Formula & Symmetry & Method & Electronic density of states near the Fermi level (within about 0.2 eV) [states/eV per atom] \\
\hline
Ge4NiPt2 & R-3m & DFT (PBEsol) & 0.370 \\